Computed values

* Hf3Sr2O8 (space group #12), at 300 K: r2SCAN lattice thermal conductivity along the a axis 5.4 W/(m K), b-axis lattice thermal conductivity 7.3 W/(m K), lattice thermal conductivity along the c axis 8.5 W/(m K)
* Y4N2SeS2 (space group #12), at 300 K: r2SCAN lattice thermal conductivity along the a axis 5.7 W/(m K), b-axis lattice thermal conductivity 11 W/(m K), lattice thermal conductivity along the c axis 6.3 W/(m K)
* YbLaS3 (space group #62), at 600 K: r2SCAN κ_ph 0.84 W/(m K), isotopically pure κ_ph 0.84 W/(m K), lattice thermal conductivity at a grain size of 100 nm 0.74 W/(m K), lattice thermal diffusivity α_L 0.51 mm²/s, C_V/V 1.65 MJ/(m³ K), heat-capacity-weighted anharmonic linewidth (% of frequency) 5.6
* Cu2SiS3 (space group #36), at 300 K: r2SCAN κ_ph 6.0 W/(m K), isotopically pure κ_ph 6.0 W/(m K), lattice thermal conductivity at a grain size of 100 nm 2.2 W/(m K), lattice thermal diffusivity α_L 2.9 mm²/s, C_V/V 2.07 MJ/(m³ K), heat-capacity-weighted anharmonic linewidth (% of frequency) 3.0; vs experiment: thermal conductivity 2.3 W/(m K) (high-temperature allotrope, polycrystal, 298 K)